Computed values

Crystal & Symmetry & System & Method & Remark & Result \\
\hline
the gas-phase reaction Al(dmap)I2 → Al(CH3N(CH2)CH3)I2 + CH3CHO & - & dmap: 1-dimethylamino-2-propoxide & r²SCAN-D4//PBE0-D3(BJ) & not checked against measurements & enthalpy of reaction at 298 K 264.1 kJ mol⁻¹ \\
breaking of the silicon–hydrogen bond of Si(OSiH$_3$)(SiH$_3$)$_2$-H, a cluster mimicking the native oxide of silicon, by HF in water & - & explicit solvation by 3 further H2O, 1 mol dm⁻³ etchant, by an associative mechanism & PBE0-D3(BJ)/SMD//B3LYP-D4 & this method missed its lab check & overall free-energy barrier ΔG‡ (25 °C, largest climb from the reactants or any earlier minimum) 67.4 kJ mol⁻¹; log10 k (Eyring, per bond, k in s⁻¹, 25 °C, 1 M etchant) 1.0 \\
the reaction Nb(CH3)* → Nb* + CH3* on Si-terminated NbSi2(10-12) & - & - & optB88-vdW//rev-vdW-DF2 & the same calculation in rev-vdW-DF2 missed its lab check; the saddle has no imaginary mode on a rigid slab; an earlier saddle may be higher; the saddle is mainly another motion than the bond's breaking & forward activation barrier from the adsorbed reactant 0.51 eV \\
amorphous InGaZnO4 & - & Ga atom (bonded to 5 O; 3.53 Å from the defect) at an O vacancy holding one H (charge -1; as H on metal; the missing O was bonded to 2 Ga and 1 Zn; nearest metals In at 2.0 Å, In at 2.1 Å, In at 2.4 Å, Ga at 2.8 Å and Ga at 3.5 Å) & r2SCAN & not checked against measurements; a learned potential made the glass; it may ionize in a larger cell; metals trap two of the electrons, and in HSE06 such forms are almost never as stable as charge +1; without the cell's charged background, about 0.2 eV higher per unit of positive charge; with the core hole its sign may differ & initial-state chemical shift of the Ga 1s binding energy from its mean in the defect-free film 0.28 eV; Ga 1s binding energy shift in the initial-state approximation, relative to the same atom without the defect 0.08 eV \\
Al$_2$Cu & I4/mcm & Sn at the Al position & LAK + defect scattering theory & not checked against measurements & isotropic average of the dilute-limit defect resistivity per at.% 0.805 μΩ cm per at.% \\
near-interface Al_Ga plus H in an a-HfO$_2$/a-InGa$_3$Zn$_2$O$_8$ stack & - & in the amorphous InGa$_3$Zn$_2$O$_8$, 3.0 Å away from interface 1 & r2SCAN & one site in one model; this method missed its lab check & O–H interatomic distance, q = +1 0.970 Å; ω$_e$ of the O-H stretch, charge state +1 3678 cm-1; anharmonic ν(O-H), q = +1 3493 cm-1; O-D stretch frequency in the harmonic approximation, charge state +1 2678 cm-1; anharmonic ν(O-D), q = +1 2579 cm-1 \\
w-AlN:In with In at 4.17% of cation sites & - & σ = 0, single SQS configuration, Al$_{46}$In$_2$N$_{48}$ & PBEsol & the same calculation in r2SCAN+rVV10 missed its lab check & ordinary component of the high-frequency dielectric tensor, E ⊥ c 4.65; high-frequency relative permittivity ε$_∞$ along c 4.88 \\
magnesium and titanium co-doped GaN, hexagonal BN-like polymorph with planarity enforced, 4.17% and 4.17% of cation sites respectively & - & σ = 0, single SQS configuration, Ga$_{44}$Mg$_2$Ti$_2$N$_{48}$ & r²SCAN+rVV10 & not checked against measurements & lattice constant a 3.318 Å; c lattice parameter 4.661 Å \\
(100)-oriented Si$_{0.5}$Ge$_{0.5}$ with every surface dimer passivated as Si–OH and Ge–H, on alternate sides of the dimer row & - & etch step (*Ge)(*GeH)(*Si)Si(OH) + HF(g) → (*Ge)(*Si)SiF(OH) + *GeH2 (HF breaking the Si-Ge dimer bond), central Si, starting bonds to O/Si/Ge/Ge = 1.66/2.36/2.40/2.46 Å, dissociation of the 2.46 Å bond, 1.22 nm² per cell & r²SCAN+rVV10 & one random arrangement of the alloy & Δμ$_z$ per cell (TS − initial surface, z pointing out of the surface) -0.04 e Å; Hirshfeld charge on the reacting Si atom at the transition state 0.26 e; Hirshfeld charge on the reacting Ge atom at the transition state -0.01 e; Hirshfeld charge on the reacting F atom at the transition state -0.13 e; Hirshfeld charge on the reacting H atom at the transition state 0.08 e; μ$_⊥$(products adsorbed) − μ$_⊥$(initial surface) per cell, positive toward the vacuum -0.04 e Å \\
reaction of HCl with SiH$_2$(GeH$_3$)–GeH$_3$ (model compound for SiGe) that cleaves the Si–Ge linkage in aqueous solution & - & 3 more waters included explicitly, 1 mol dm⁻³ etchant with its components already associated, proceeds directly with no adduct & r²SCAN-D4/SMD//B3LYP-D4 & this method missed its lab check; the change with temperature is unreliable; rough, as its top isn't a saddle; ωB97M-V's barriers for Ge and SiGe are far above those from measured etch rates & common logarithm of the transition-state theory (TST) rate per bond per second with 1 molar pre-associated etchant at 80 °C -5.7 \\
RhCl(PF3)* ⟶ Rh(PF3)* + Cl* at the Si-terminated (011) facet of RhSi (MnP structure type, lattice constants b < a < c) & - & - & RPBE//rev-vdW-DF2 & - & forward activation barrier from the adsorbed reactant 0.25 eV \\
reactant complex (RC) for the insertion reaction NbBr$_5$ + SiF$_2$ → Nb(SiBrF$_2$)Br$_4$ in the gas phase & - & in the singlet electronic state & ωB97X-D3(BJ) & - & entropy relative to the separated reactants at 298 K and 1 bar -157.5 J/(mol K); d(Nb–F) of the additional bond between the reactants 2.24 Å; Mayer bond index of the additional Nb–F bond joining the two reactants 0.27; net charge of the first reactant fragment from Hirshfeld population analysis 0.09 e \\